Computed values

orthorhombic Au4GeZn in Fddd, No. 70; PET-OMat-S (machine-learned potential) (remark: doubtful: it relaxed to a cell whose proportions differ from the given one's by over 8%); shear modulus (Hill average): 17.94 GPa; Young's modulus (Hill average): 50.02 GPa; Poisson's ratio (Hill average): 0.394; longitudinal speed of sound in a polycrystal: 2.758 km/s; transverse speed of sound in a polycrystal: 1.152 km/s; elastic Debye temperature: 145.5 K
monoclinic Ag6Co3Cu6Ru in Pm, No. 6; MACE-MPA-0 (machine-learned potential); shear modulus (Hill average): 43.02 GPa; Young's modulus (Hill average): 115.2 GPa; highest zone-centre vibration of the computed cell: 235.9 cm⁻¹; energy of mixing from Co2Ag3Cu3 and Ru2Ag3Cu3 in the R-3m structure: 1.453 meV/atom; Poisson's ratio (Hill average): 0.339; longitudinal speed of sound in a polycrystal: 4.326 km/s